Calculated properties

Calculations on a Ru-for-C substitution (RuC) in 3C-silicon carbide (neutral charge state) with PBEsol (partly with r2SCAN force constants) + T-matrix and Boltzmann transport (remark: the same calculation in r2SCAN missed its lab check; may not be converged in the phonon mesh; from a small supercell, whose images affect the defect strongly) yield a threshold defect concentration (lowering the lattice thermal conductivity at 300 K by 10%) of 3.5e+18 cm⁻³ and a threshold defect concentration (lowering the lattice thermal conductivity at 300 K by 50%) of 5.2e+19 cm⁻³.

With HSE, we obtain for an interstitial K atom (K(i)) in wurtzite gallium(III) nitride (P63mc) (most stable configuration on the diffusion path) (remark: not checked against measurements) a lowest principal value of the elastic dipole (positive if it expands the crystal) (charge +1, Fermi level at the valence band top) of 23.0 eV, a middle principal value of the elastic dipole (positive if it expands the crystal) (charge +1, Fermi level at the valence band top) of 25.0 eV and a highest principal value of the elastic dipole (positive if it expands the crystal) (charge +1, Fermi level at the valence band top) of 34.8 eV.

With PBEsol on HSE06 geometries, we obtain for an interstitial Pt atom (Pt(i)) in quartz (silicon dioxide) (P3221) (charge -1, spin 1/2, about C1 symmetry, nucleus: Si with 4 O at 1.66 to 1.86 Å and 1 Pt at 2.20 Å, 2.2 Å from the atom with the most spin) (remark: this charge is never the stable one; the isotropic part lacks core polarization) an isotropic ²⁹Si hyperfine coupling a of -66.6 MHz and an axial ²⁹Si hyperfine coupling b (A∥ = a + 2b) of -4.99 MHz.

Calculations on perovskite CaTiO3 with 2 Y for Ca and 2 Al for Ti in 8 formula units (one quasi-random cell, stress-free, space group P1, pseudocubic axes a ≤ b ≤ c) with GGA-PBEsol (remark: the same calculation in r2SCAN+rVV10 missed its lab check; the perovskite cell's tilts and polarity may come from its cation order; the cell is polar, so this may be a frozen ferroelectric's response) yield a soft-mode frequency along a of 110 cm-1, a soft-mode frequency along b of 182 cm-1, a soft-mode frequency along c of 123 cm-1, a soft-mode share of the ionic permittivity along a of 0.35, a soft-mode share of the ionic permittivity along b of 0.27 and a soft-mode share of the ionic permittivity along c of 0.23.